According to r2SCAN+rVV10, the reaction ZrBr3* + F* → Zr vacancy + ZrFBr3(g) at a top Zr atom (originally bonded to 6 F; already out on the surface, 6.4 Å from its lattice site) on fluorinated monoclinic ZrO2(-111), with 18.0 F per nm² (in a rebuilt form of the surface, 1.33 nm² cell) (remark: not checked against measurements; the surface has many rebuilt forms, and lower ones may exist; the surface is metastable, as it has a lower form) has a desorption energy (E_des) of the etch product of 2.55 eV.